First-principles data

Within r2SCAN meta-GGA, an O atom (bonded to 2 Ga and 1 Zn; 3.68 Å from the defect) at interstitial H (charge +1; as a hydroxyl; nearest metals Ga at 2.4 Å, Ga at 2.5 Å, In at 2.7 Å, Ga at 2.8 Å and In at 3.5 Å) in low-density amorphous InGaZnO₄ (5.53 g/cm³) (remark: such values missed their lab check; a learned potential made the glass) is found to have a ¹⁷O NMR quadrupolar coupling parameter C_Q of 4.93 MHz and an EFG asymmetry parameter η of 0.87.